Simulation summary

At the MACE-MPA-0 (machine-learned potential) level, FeRhPdZn (space group F4̄3m, #216) shows an energy of formation of -0.27 eV/atom.

At the GGA-PBEsol level, a barium atom occupying an yttrium lattice site in orthorhombic LaYO₃ (space group Pnma, #62) (25% Ba substitution) shows a net spin moment of the cell of 1 μB and a largest spin moment on one atom of 0.411 μB.

At the r²SCAN level, MgZrRhGa (space group F4̄3m, #216) shows a volume of 17.0 Å³/atom.

At the vdW-DF-cx level, HfPt₃S₈ (space group C2/m, #12) shows a calculated widest gap near the Fermi level of 0.548 eV and a calculated gap between filled and empty levels of 0.548 eV.

At the r²SCAN level, TiNb₂Mo₂Co (space group I4/mmm, #139) shows a density of states within about 0.4 eV of the Fermi level of 0.814 states/eV per atom and an energy of mixing from Ti3Mo2Co and Nb3Mo2Co in the P4/mmm structure of -30.25 meV/atom.

According to r²SCAN, K₂Rh₂Se₃S (space group Cm, #8) has a volume of 22.4 Å³/atom.

According to r²SCAN, the neutral magnesium vacancy (next to 1 Ga, 10 Mg and 1 Zn) in Mg₁₄ZnGa (space group P6̄m2, #187) (48-atom supercell, referenced to the pure elements) (remark: doubtful) has a defect formation energy of 0.67 eV.

According to r²SCAN, the (110) surface plane of CoCrO₄ (space group Cmcm, #63) (8.9 Å thick) has a surface energy of 1.62 J/m2.

At the DSH level, a fluorine atom occupying an oxygen lattice site (next to 3 Bi) in MgBi₄O₈ (space group P1̄, #2) (1/16 substitution) (remark: doubtful) shows a calculated widest gap near the Fermi level of 1.404 eV.

According to r2SCAN+rVV10, Ta₆Mo₂W₃Co (space group Immm, #71) has an energy of formation of -0.10 eV/atom.

At the r²SCAN level, the (112̄0) surface plane of BaSrSeTe (space group R3m, #160) (7.0 Å thick) shows a surface energy of 0.68 J/m2.

At the r²SCAN level, a tin atom occupying a gallium lattice site in Mg₃Ga (space group Pmmn, #59) (1/8 substitution) shows a lattice constant a of 4.836 Å, a lattice constant b of 6.097 Å, a lattice constant c of 5.549 Å, a mean distance from the doped site to its 12 nearest neighbours of 3.117 Å and a change in volume per atom of 1.664 %.

At the HISS level, the (101̄0) surface plane of CdCN₂ (space group R3̄m, #166) (6.1 Å thick) (remark: doubtful: it includes the strain energy of another functional's geometry) shows a surface energy of 0.71 J/m2.

According to r²SCAN, a (100)-oriented slab of ScAgGa (thickness ≈ 9 Å, indexed as {11-20} in the underlying hexagonal cell) has a density of states within about 0.2 eV of the Fermi level of 0.662 states/eV per atom.

According to HSE, neutral zinc on the bismuth site in Ti₆ZnBi (space group Pm3̄, #200) (32-atom supercell) has a density of states within about 0.4 eV of the Fermi level of 0.966 states/eV per atom.

According to GGA-PBEsol, the neutral nickel vacancy (next to 4 Fe and 8 Ni) in MnFeNi₆ (space group P4/mmm, #123) (32-atom supercell) has a mean outward shift of the defect site's first shell of neighbours of -0.029 Å and a largest shift of a host atom of 0.046 Å.

According to HSE, a rhenium atom occupying a nickel lattice site in BaNiO₃ (space group P6₃mc, #186) (1/6 substitution) (remark: doubtful: the run may have ended in a false, metastable or unconverged electronic or spin state) has a calculated widest gap near the Fermi level of 1.418 eV and a calculated gap between filled and empty levels of 0.000 eV.

According to MS-B86bl, the neutral indium vacancy in Zr₆MnIn₂ (space group P6̄2m, #189) (27-atom supercell) has a density of states within about 0.4 eV of the Fermi level of 1.174 states/eV per atom.

At the r2SCAN+rVV10 level, a neutral V interstitial in TlMnVBr6 (space group P312) (27-atom cell) shows a density of states within about 0.4 eV of the Fermi level of 0.305 states/eV per atom, a spin polarisation near the Fermi level of 100 %, a net spin moment of the cell of 26 μB and a largest spin moment on one atom of 4.586 μB.

At the HSE level, a gallium atom occupying a mercury lattice site in AgHg₂AlTe₄ (space group I4̄2m, #121) (1/8 substitution) (remark: doubtful) shows a net spin moment of the cell of 1 μB.

At the GGA-PBEsol level, the (001) surface plane of ZrVGe (space group I4/mmm, #139) (7.2 Å thick) shows a work function of 3.14 eV.

At the r²SCAN level, a bromine atom occupying a tellurium lattice site (site 3 of 3) in Sc₅GeTe₅ (space group P1̄, #2) (1/15 substitution) shows a density of states within about 0.4 eV of the Fermi level of 0.356 states/eV per atom.

At the PET-OMat-S (machine-learned potential) level, an arsenic atom occupying a phosphorus lattice site in Zr₅P₂S₄ (space group R3̄m, #166) (1/6 substitution) (remark: doubtful: it includes the strain energy of another functional's geometry) shows a substitution energy of 0.77 eV.

At the mBEEF level, YPd2Sn (space group Fm-3m) shows a density of states within about 0.2 eV of the Fermi level of 0.467 states/eV per atom and a mean Fermi velocity of 5.571 10⁵ m/s.

At the r²SCAN level, the (101̄0) surface plane of NbAu₂ (space group P6/mmm, #191) (4.0 Å thick) shows a surface energy of 1.80 J/m2.

According to evGW0@r2SCAN, Pt₂AgSe₃ (space group P3̄m1, #164) (remark: doubtful: the gap is so narrow that the bands may be crossed or inverted) has a calculated band gap of 0.07 eV.

According to optB88-vdW, Pt₉ZnIn₂ (space group P4/mmm, #123) has a density of states within about 0.4 eV of the Fermi level of 0.715 states/eV per atom.

According to HSE, an arsenic atom occupying an aluminum lattice site (next to 1 N) in Al₈C₃N₄ (space group R3̄m, #166) (1/24 substitution) (remark: doubtful: it includes the strain energy of another functional's geometry) has a substitution energy of 4.63 eV.

At the HSE level, neutral interstitial tellurium in Sn₄S₆SeTe (space group R3m, #160) (24-atom supercell, referenced to the pure elements) (remark: doubtful: it includes the strain energy of another functional's geometry) shows a defect formation energy of 2.20 eV.

At the GGA-PBEsol level, CdHgMg₄S₄Se₂ (space group Pm, #6) shows a bulk modulus of 55 GPa.

At the HISS level, the neutral zirconium vacancy (14-fold site) in Zr₆FeBi₂ (space group P31m, #157) (27-atom supercell) shows a density of states within about 0.4 eV of the Fermi level of 0.555 states/eV per atom.

At the BLYP level, MgIrPtZn (space group F4̄3m, #216) shows a density of states within about 0.4 eV of the Fermi level of 0.292 states/eV per atom.